First-principles data

Q: What does HSE03 give for the (101) surface plane of VCo₃Ga₂ in No. 123 (10.4 Å film)?
A: The work function is 3.94 eV.

Task: estimate the r2SCAN result for a neutral H interstitial in Zr5Ag in P4/mmm (24-atom cell).
Answer: density of states within about 0.4 eV of the Fermi level 0.988 states/eV per atom

Task: estimate the r2SCAN+rVV10 result for F_{O} (next to 2 Ge) in melilite-type Ba₂CuGe₂O₇ (1 in 28).
Answer: substitution energy 0.23 eV

Q: What does r2SCAN give for Si substituting for Cu in Sr2CuO3 in Immm (1 in 5)?
A: The density of states within about 0.4 eV of the Fermi level is 0.138 states/eV per atom.

Task: estimate the MACE-MPA-0 (machine-learned potential) result for Ga_{Hg} in Cu₂HgSiSe₂Te₂ in No. 42 (1 in 4).
Answer: substitution energy -0.10 eV

Task: estimate the r2SCAN result for neutral v_{Ni} in Ni₂H in No. 164 (27-atom cell).
Answer: density of states within about 0.4 eV of the Fermi level 0.913 states/eV per atom, spin polarisation near the Fermi level -58.48 % and largest spin moment on one atom 0.572 μB

Task: estimate the HSE06 result for a neutral Ba-on-Ca antisite (next to 12 Al, 3 Ba and 1 Ca) in BaCa3Al8 in R3m (48-atom cell, from the pure elements) (remark: doubtful: it includes the strain energy of another functional's geometry).
Answer: formation energy 0.29 eV

Task: estimate the PET-OMAD-S (machine-learned potential) result for the (001) surface plane of Ti₃V₂N₄ in No. 12 (6.2 Å film).
Answer: surface energy 2.20 J/m²

Q: What does HISS give for the (110) surface plane of ordered MgS₀.₅Se₀.₅ in No. 122 (10.2 Å film)?
A: The electron affinity is 2.81 eV.

Task: estimate the SevenNet-0 (machine-learned potential) result for a neutral Ag-on-Au antisite (site 4 of 5) in Au14AgAl in P4/mmm (32-atom cell, from the pure elements).
Answer: formation energy -0.04 eV

Task: estimate the r2SCAN result for CrMn₅ in No. 38 (remark: doubtful: it includes the strain energy of another functional's geometry).
Answer: formation energy 0.58 eV per atom

Task: estimate the PET-OMAD-S+D3(BJ) (machine-learned potential) result for HgAs₂ in No. 164.
Answer: elastic constant C44 23.20 GPa, Poisson's ratio (Hill average) 0.342, longitudinal speed of sound in a polycrystal 2.793 km/s, transverse speed of sound in a polycrystal 1.368 km/s and elastic Debye temperature 165.6 K

Q: What does PBEsol+DMFT give for the (010) surface plane of CoCu₃ in No. 12 (3.7 Å film)?
A: The largest lasting moment of a d shell in the paramagnet is 1.707 μB, the largest instantaneous moment of a d shell is 1.872 μB and the mass enhancement of the quasiparticles is 7.931.

Task: estimate the HSE06 result for the (100) surface plane of BaMgAu₂Zn in No. 119 (8.7 Å film) (remark: doubtful).
Answer: density of states within about 0.2 eV of the Fermi level 0.481 states/eV per atom

Task: estimate the r2SCAN result for Ca₂AgAu₃Ge₂S₄Se₄ in No. 3.
Answer: calculated band gap 1.25 eV

Task: estimate the optB86b-vdW result for neutral Pd_{Si} in Pd₄Ni₂Ge₂Si in No. 38 (36-atom cell).
Answer: density of states within about 0.4 eV of the Fermi level 0.456 states/eV per atom